| Crystal | Space group | System | Method | Remark | Result |
|---|---|---|---|---|---|
| TiMo7 | P4/mmm | -3% biaxial strain in the (001) plane, other dimensions held | EAM (force field) | without LO-TO splitting | maximum zone-center phonon frequency (no LO-TO splitting) 328 cm^-1 |
| Na2CdThTe4 | P2/m | - | MS0 | doubtful | electron effective mass m* 0.60 m0 |
| Zr3RhZn3Ge2 | P-62m | - | r2SCAN+SOC | doubtful: it includes the strain energy of another functional's geometry | heat of formation -0.70 eV/atom |
| AgPt7Ge2 | Cm | - | PBEsol | without LO-TO splitting | maximum zone-center phonon frequency (no LO-TO splitting) 261 cm^-1 |
| InOCl | Pmmn | - | SG4 | - | computed direct gap E_g,dir 2.734 eV |
| MnGa | P213 | at 15 GPa | PBEsol | - | volume 11.8 Å^3/atom |
| CsCaAs | P4/nmm | - | HSE06 | - | computed band gap 2.18 eV |
| Na2AcYS4 | P2/m | - | PET-MAD-S 1.6 (machine-learned potential) | - | bulk modulus K 44 GPa |
| MgPb3S4 | P3m1 | - | PBEsol | - | average ε_∞ 7.066; long-wavelength refractive index n_∞ averaged over polarisation directions 2.658 |
| Fr2CuAgTiTe4 | C222 | - | HSE06 | doubtful: it includes the strain energy of another functional's geometry | excess enthalpy over a mechanical mixture of C222 Fr2Cu2TiTe4 and C222 Fr2Ag2TiTe4 -0.270 meV per atom |
| ZrTiTa2Si2 | P4mm | - | r2SCAN+SOC | - | computed band gap 0.00 eV |
| InMnSn | P4/nmm | - | LDA | - | net magnetic moment μ 1.03 μB/atom |